Task: estimate the DFT-PBEsol result for tetragonal CoFePt6 (space group I4/mmm).
Answer: density of states N(E) averaged over approximately EF ± 0.4 eV 1.201 states/eV per atom and maximum spin magnetic moment on a single atom 3.170 μB

Task: estimate the HSE06@PBE result for orthorhombic AlB2N3 (space group Amm2) (under 1 GPa pressure).
Answer: calculated energy gap 4.58 eV